the aqueous cleavage of the Ge-O bond of Ge(OGeH3)2(OH)-OGeH3 (a cluster model of GeO2) by HCl, 3 further explicit waters, etchant at 1 mol/L, its parts already together, associative path; B3LYP-D4/C-PCM (remark: this method missed its lab check); Gibbs energy change at 25 °C on going from the structure at the foot of the ωB97M-V barrier to the one at its top 23.9 kJ mol⁻¹
aqueous cleavage of the Si-O bond of Si(OH)3-OSO2OH (a cluster model of SiO2 in sulfuric acid) by HO2⁻ (keeping its O-O bond), 3 additional explicit H₂O, etchant at 1 mol L⁻¹, associative reaction path; B3LYP-D4/C-PCM (remark: this method missed its lab check); Gibbs energy change at 25 °C on going from the structure at the foot of the ωB97M-V barrier to the one at its top 57.9 kJ mol⁻¹
the aqueous oxidation of the Ge-Si bond of Ge(OH)3-SiH3 (a cluster model of SiGe) by H2O2 with F⁻, 3 further explicit waters, etchant at 1 mol/L, its parts already together, multistep oxidation; B3LYP-D4/C-PCM (remark: this method missed its lab check; B3LYP-D4 and ωB97M-V disagree, so the saddle may be misplaced; ωB97M-V's barriers for Ge and SiGe are far above those from measured etch rates); Gibbs energy change at 25 °C on going from the structure at the foot of the ωB97M-V barrier to the one at its top 59.2 kJ mol⁻¹
Si–N bond cleavage by aqueous HF2⁻ in the silicon nitride cluster model SiF3-NHSiF3, 3 additional explicit H₂O, etchant at 1 mol L⁻¹, associative reaction path; B3LYP-D4/C-PCM (remark: this method missed its lab check; ωB97M-V's Si-N barriers are far below those from measured etch rates); Gibbs energy change at 25 °C on going from the structure at the foot of the ωB97M-V barrier to the one at its top 41.4 kJ mol⁻¹